formula, symmetry, system, theory, remark, net spin magnetic moment per cell [μB], maximum local spin moment [μB]
ordered Mg0.25Zn0.75O, "Pmc2_1, no. 26", "nitrogen dopant on an oxygen site (NO) (site 1 of 4), 12.5% N", PBEsol+U, -, 1, 0.509
Cs2Ba3Cu2Sb2S10, P-1, "Sn substituting for Sb, 1 in 4", DFT-LDA, -, 0.936, 0.104
Al7GaAs4Sb4, "R3m, no. 160", "neutral aluminum-on-arsenic antisite (AlAs) (site 4 of 4), 48-atom cell", DFT (PBEsol), "doubtful: the moment doesn't fit the electron count, so bands are partly filled on this k-mesh", 1.389, 0.195
In2Al2PAs3, P-4m2, "Ge substituting for P, 1 in 4", DFT (PBEsol), doubtful, 0.247, 0.053
V4MgO10, "P-1, no. 2", "neutral vanadium monovacancy (v_V) (4-fold site), 30-atom cell", LDA+U, -, 1, 0.627
ZnWO4, P2/c, "Re substituting for Zn, 1 in 4", N12, -, 0.999, 0.816
WO3 (tungstic oxide), "P6_3/mcm, no. 193", "neutral tungsten monovacancy (VW), 24-atom cell", r2SCAN meta-GGA, -, 4, 0.806
In7P6Sb, "R3m, no. 160", "neutral phosphorus monovacancy (VP) (site 2 of 6), 42-atom cell", r2SCAN+D3(BJ)-ATM, "doubtful: the moment doesn't fit the electron count, so bands are partly filled on this k-mesh", 0.625, 0.063
Ca2RuAgO6, R3, "neutral Ag vacancy, 40-atom cell", Hartree-Fock, doubtful: the cell isn't fully relaxed, 3, 2.114
CrAsTe, "P2_13, no. 198", "neutral tellurium-on-arsenic antisite (TeAs), 24-atom cell", r2SCAN meta-GGA, -, 24.99, 3.224
AuGdBaSe3, "Cmcm, no. 63", "neutral gold monovacancy (VAu), 36-atom cell", DFT (PBEsol), doubtful, 41.25, 6.912
ZrLa2O5, "Cmcm, no. 63", "calcium dopant on a lanthanum site (CaLa), 1 in 8", r2SCAN meta-GGA, -, 1, 0.625
In2Si2O7 (indium pyrosilicate), "C2/m, no. 12", "gallium dopant on a silicon site (GaSi), 1 in 8", optB86b-vdW+U, -, 0.999, 0.348
alpha-GeTe, R3m, "V substituting for Ge, 1 in 16", TASK, -, 3, 2.697
La2W3O12 (lanthanum(III) tungstate), "C2/c, no. 15", "iron dopant on a tungsten site (FeW) (4-fold site), 1 in 6", DFT (PBEsol), -, 2, 1.206
Mg2TeO5, "C2/c, no. 15", "neutral magnesium-on-tellurium antisite (MgTe), 48-atom cell", r2SCAN+D3(BJ), -, 4, 0.803